Calculated properties

| Compound | Symmetry | experimental value | Theory | Result |
|---|---|---|---|---|
| K4N2Br3 | C2/c | - | r2SCAN+rVV10 shifted to the HSE06 gap | refractive index (589 nm, 31° from c) 1.55; refractive index nb at 589 nm 1.58; refractive index n at 34° from [100] (λ = 589 nm) 1.61 |
| TlBiVBr6 | P-31c | - | r2SCAN+U+rVV10 shifted to the HSE06 gap | n⊥c (λ = 589 nm) 2.22; nc(589 nm) 2.17 |
| Mg2CrWO6 | P1 | - | r2SCAN+U shifted to the HSE06 gap | refractive index n at 57° from [100] (λ = 589 nm) 2.29; refractive index (589 nm, 52° from c) 2.31; real part of the refractive index at 589 nm with the electric field 11° off the b axis 2.48 |
| thallium monoiodide | Cmcm | refractive index 2.85 (at 546 nm, 298 K), refractive index 2.78 (at 589 nm, 298 K) | r2SCAN shifted to the HSE06 gap+SOC | refractive index n along [100] at λ = 589 nm 2.93; refractive index nb at 589 nm 3.01; nc(589 nm) 3.12 |
| C10H17BN4O5 | P2_1 | - | r2SCAN+rVV10 shifted to the HSE06 gap | refractive index nb at 589 nm 1.59; refractive index (589 nm, 34° from c) 1.69; refractive index n at 38° from [100] (λ = 589 nm) 1.80 |
| Sr2PtTiO6 | I4/m | - | r2SCAN shifted to the HSE06 gap | n⊥c (λ = 589 nm) 2.48; nc(589 nm) 2.46 |
| ordered Cs0.5Na0.5H | P4/nmm | - | r2SCAN shifted to the HSE06 gap | n⊥c (λ = 589 nm) 1.73; nc(589 nm) 1.75 |
| Cu6OF11 | P1 | - | r2SCAN shifted to the HSE06 gap | real part of the refractive index at 589 nm with the electric field 49° off the b axis 2.32; refractive index (589 nm, 23° from c) 2.39; refractive index n at 38° from [100] (λ = 589 nm) 2.57 |
| Na2NdDyS4 | P2/m | - | r2SCAN shifted to the HSE06 gap | refractive index n for 589 nm light polarised normal to (001) 2.24; refractive index nb at 589 nm 2.39; refractive index n along [100] at λ = 589 nm 2.40 |
| LaScIrO6 | P-31c | - | r2SCAN shifted to the HSE06 gap | n⊥c (λ = 589 nm) 2.94; nc(589 nm) 2.77 |
| K3Ba2WO6 | P-1 | - | r2SCAN+U shifted to the HSE06 gap | nc(589 nm) 1.88; refractive index n at 26° from [100] (λ = 589 nm) 1.98; real part of the refractive index at 589 nm with the electric field 48° off the b axis 2.07 |
| Na3Pu4O12 | P-1 | - | r2SCAN shifted to the HSE06 gap | real part of the refractive index at 589 nm with the electric field 51° off the b axis 2.27; refractive index (589 nm, 26° from c) 2.38; refractive index n at 21° from [100] (λ = 589 nm) 2.43 |
| ScSnNbO6 | P4_2nm | - | r2SCAN shifted to the HSE06 gap | n⊥c (λ = 589 nm) 2.12; nc(589 nm) 2.24 |
| Cd2PdNpO6 | C2/m | - | r2SCAN shifted to the HSE06 gap | refractive index n at 5° from [100] (λ = 589 nm) 2.30; refractive index nb at 589 nm 2.50; refractive index at 589 nm nearly normal to the ab plane 2.53 |
| (H3O)BF4 | P-1 | - | r2SCAN+rVV10 shifted to the HSE06 gap | real part of the refractive index at 589 nm with the electric field 44° off the b axis 1.35; refractive index n at 37° from [100] (λ = 589 nm) 1.38; refractive index (589 nm, 13° from c) 1.39 |
| LiAg2YBr6 | R-3 | - | r2SCAN+rVV10 shifted to the HSE06 gap | n⊥c (λ = 589 nm) 2.03; nc(589 nm) 2.00 |
| PbZr(PO4)2 | C2/m | - | r2SCAN shifted to the HSE06 gap+SOC | refractive index nb at 589 nm 1.79; refractive index n at 20° from [100] (λ = 589 nm) 1.84; refractive index (589 nm, 22° from c) 1.87 |
| CrO(SeO4) | P-1 | - | r2SCAN shifted to the HSE06 gap | nc(589 nm) 0.30; n(589 nm, E nearly ⊥ ac) 2.15; refractive index n at 20° from [100] (λ = 589 nm) 2.16 |
| CaMn4Si5O15 | P-1 | - | r2SCAN+U shifted to the HSE06 gap | refractive index n at 32° from [100] (λ = 589 nm) 1.71; refractive index (589 nm, 24° from c) 1.72; real part of the refractive index at 589 nm with the electric field 52° off the b axis 1.72 |
| K3BiO4 | P-1 | - | r2SCAN shifted to the HSE06 gap | refractive index (589 nm, 26° from c) 1.81; refractive index n at 7° from [100] (λ = 589 nm) 1.87; real part of the refractive index at 589 nm with the electric field 39° off the b axis 1.91 |
| C9H13ClO4 | P2_1 | - | r2SCAN+rVV10 shifted to the HSE06 gap | refractive index nb at 589 nm 1.57; refractive index n at 20° from [100] (λ = 589 nm) 1.58; refractive index (589 nm, 24° from c) 1.76 |
| Cs6InAs3 | P2_1/m | - | r2SCAN+rVV10 shifted to the HSE06 gap | refractive index nb at 589 nm 2.93; nc(589 nm) 3.24; RI (589 nm, ⊥ bc plane) 3.73 |
| Ce3CuSiS7 | P63 | - | r2SCAN shifted to the HSE06 gap | n⊥c (λ = 589 nm) 2.49; nc(589 nm) 2.43 |
| ScRhF6 | R-3 | - | r2SCAN shifted to the HSE06 gap | n⊥c (λ = 589 nm) 1.63; nc(589 nm) 1.66 |
| BaSmCuS3 | Cmcm | - | r2SCAN shifted to the HSE06 gap | refractive index n along [100] at λ = 589 nm 2.61; refractive index nb at 589 nm 2.51; nc(589 nm) 2.60 |
| CsAgTiO3 | C2/c | - | r2SCAN shifted to the HSE06 gap | refractive index n at 4° from [100] (λ = 589 nm) 1.97; refractive index nb at 589 nm 1.99; refractive index at 589 nm nearly normal to the ab plane 2.00 |
| Ca3Ti2O7 | Pbcn | Ca3Ti2O7 (Cmc21): refractive index 2.22 (at 589 nm, in the basal plane), refractive index 2.16 (at 589 nm, along c) | r2SCAN shifted to the HSE06 gap | refractive index n along [100] at λ = 589 nm 2.19; refractive index nb at 589 nm 2.17; nc(589 nm) 2.14 |
| RbAg3Cd(CN)6 | P312 | - | r2SCAN shifted to the HSE06 gap | n⊥c (λ = 589 nm) 1.73; nc(589 nm) 1.83 |
| MgPdF6 | R-3 | - | r2SCAN shifted to the HSE06 gap | n⊥c (λ = 589 nm) 1.74; nc(589 nm) 1.76 |
| C10H8CdCl2I2N2 | P2_1/c | - | r2SCAN+rVV10 shifted to the HSE06 gap | refractive index n at 28° from [100] (λ = 589 nm) 1.74; refractive index nb at 589 nm 1.95; refractive index (589 nm, 26° from c) 2.03 |
| USnBr6 | P-1 | - | r2SCAN+rVV10 shifted to the HSE06 gap | refractive index n for 589 nm light polarised normal to (001) 1.97; refractive index n at 56° from [100] (λ = 589 nm) 2.07; real part of the refractive index at 589 nm with the electric field 26° off the b axis 2.08 |
| Cs2Tl2SnBr6 | C2/m | - | r2SCAN+rVV10 shifted to the HSE06 gap | refractive index (589 nm, 14° from c) 2.05; refractive index n at 36° from [100] (λ = 589 nm) 2.14; refractive index nb at 589 nm 2.16 |